GaN(10-10) with NH2 and H coadsorbed on all surface Ga and N sites, respectively (one per site), reaction N-GaMe2* + NH3 + NH3 → N-GaMe(NH2)* + CH4 + NH3 (co-reactant's ligand exchange; following N-H* + GaMe3 → N-GaMe2* + CH4; the grafted Ga is bonded to one N and one NH2 of the surface), cell area 0.99 nm² by r2SCAN+rVV10 -> TS bond length of the new H-N bond 1.03 Å, TS bond length of the new H-C bond 1.42 Å, TS bond length of the new Ga-N bond 1.88 Å, interatomic N-H distance at the TS for the shorter of two bonds that break 1.33 Å, transition-state N-H bond length, longer of the two bonds broken 2.02 Å, TS bond length of the scissile Ga-C bond 2.24 Å
Mg3CdTe4 [P-43m], Ir on Mg's site, an ordered alloy by r2SCAN+rVV10 with HSE06 band edges (remark: spin-orbit coupling matters here, and is left out; less sure for a partly filled d or f shell; the host's gap may be too narrow) -> E(2+/+) - E_VBM 0.36 eV, E_CBM - E(2+/+) 2.39 eV, E(+/0) - E_VBM 0.87 eV, donor ionization energy (+/0) 1.88 eV, acceptor ionization energy (0/-) 2.08 eV, E_CBM - E(0/-) 0.67 eV
hydroxylated m-HfO2(-111) slab with 2.3 singly coordinated and 2.3 bridge-bonded OH groups per nm² of surface, N atom (bonded to 2 C and Al) of intact adsorbed Al(NMe2)3, at a coverage of 0.76/nm² by PBEsol ΔSCF on r2SCAN+rVV10 geometries (remark: its lab check passed, but had no case like this) -> EB(N 1s) (adsorbate-free surface E_vac = 0, calibrated to one experimental line) 402.31 eV
hydroxylated α-Al2O3(0001) surface with 15.3 bridging OH groups per nm², band of the O-H stretch of OH bonded to two Al (the higher in wavenumber of 2 such; 3 modes per cell) at the reacting site before the step Ru(chd)(CO)3 → Ru(chd)(CO)2* + CO (chd = 1,3-cyclohexadiene), 1.4 nm² surface cell by GGA-PBEsol (remark: not checked against measurements) -> per-cell infrared absorption intensity for light polarized normal to the surface 34 km/mol
perovskite CaTiO3 with 1 Zn for Ti and 1 O vacancy in 8 formula units, lowest arrangement found, stress-free, space group P1 by LDA (remark: not checked against measurements) -> theoretical bandgap 1.57 eV
pristine NiAl(110), Cl atom (bonded to Nb, and to Al of the surface; one of 4 alike) of intact adsorbed NbCl5, at a coverage of 1.08/nm² by PBEsol ΔSCF on r2SCAN+rVV10 geometries (remark: not checked against measurements) -> ΔEB(Cl 2p3/2) + Φ(adsorbate-free surface), relative to the average over 5 Cl bonded to Nb in gaseous NbCl5 -2.40 eV
wurtzite ZnO, Si(Zn)-Cu(Zn) pair, most stable configuration of each charge state by r²SCAN (remark: not checked against measurements) -> defect relaxation volume in charge state +2 at EF = E_VBM 2.1 Å3, V_rel (q = +2, EF = CBM) 5.4 Å3, linear strain dependence of the formation energy under in-plane biaxial tension on (001), defect charge +2, Fermi level pinned at the valence band edge -87 meV/%, rate of change of the formation energy with uniaxial-stress tensile strain along [100], q = +2, Fermi energy at the valence band edge, lowest value over orientations -29 meV/%, maximum strain derivative of the defect formation energy over orientations, uniaxial tension along [100], charge state +2, Fermi level at the VBM -10 meV/%
VN [P-6m2, no. 187], Be(V) defect, chemical potentials bounded by the elemental phases or spontaneous vacancy formation, competing compounds not considered by RPBE on r2SCAN geometries (remark: not checked against measurements; a structure wasn't relaxed in its final electronic state) -> solution energy of Be under V-rich conditions, relative to bulk Be 3.24 eV, solution energy of Be under N-rich conditions, relative to bulk Be 1.30 eV
GeO2-on-germanium system with (001) substrate orientation, model's only Ge atom bonded to three O and one H in the amorphous GeO2 in a stack by PBEsol on HSE06 geometries (remark: atoms' shifts narrowly missed their lab check; one small model of the interface; includes this model's interface dipole) -> initial-state Ge 2p binding-energy shift (relative to the mean line inside the Ge) -0.15 eV
amorphous 3:1:2 indium-gallium-zinc oxide, O atom (neighbours Ga at 1.89 Å (which has 4 O), Zn at 1.95 Å (4 O), Ga at 1.95 Å (5 O); 2.87 Å from the defect) at an O vacancy (charge +2; the missing O was bonded to 1 In, 1 Ga and 2 Zn; nearest metals Zn at 2.6 Å, Zn at 2.9 Å, Ga at 3.1 Å, In at 3.1 Å and In at 3.4 Å) by LAK with a full core hole on r2SCAN geometries (remark: such values missed their lab check; a learned potential made the glass; includes a lasting rearrangement of the glass) -> O K-edge absorption onset shift relative to the same atom without the defect -0.35 eV, O K-edge XAS centroid shift vs. the same atom in the defect-free structure 0.20 eV
a-InGaZnO4 surface at a coverage of 6.9 OH/nm², band of the antisymmetric Zn-O stretch of O bonded to Al and two Zn (mixed with the skeletal bend at Al bonded to two Cl and two O; one mode per cell) at the reacting site before the step O-AlCl2* + H2O → O-AlCl(OH)* + HCl (earlier: AlCl3 monomer binds at O-H and loses Cl as HCl), 1.2 nm² surface cell by r2SCAN+rVV10 (remark: not checked against measurements; one small patch, and a learned potential made the glass) -> per-cell infrared absorption intensity for light polarized normal to the surface 0.4 km/mol
In-Ga-O in the amorphous phase (In:Ga at. ratio 1:1), In atom (with a share of the trapped electrons; neighbours O at 2.10, 2.11 and 2.13 Å; nearest metal In at 2.76 Å; 1.49 Å from the defect) at an O vacancy with one H 3.4 Å away (charge -1; as H on metal; the missing O was bonded to 3 In and 1 Ga; the metals nearest to the vacant site are In at 1.5 Å, In at 2.0 Å, Ga at 2.2 Å, In at 3.3 Å and Ga at 3.6 Å) by r²SCAN (remark: such values missed their lab check, which had only other elements; a learned potential made the glass; metals trap two of the electrons, and in HSE06 such forms are almost never as stable as charge +1) -> indium-115 quadrupolar coupling C_Q -236 MHz, electric field gradient asymmetry parameter 0.77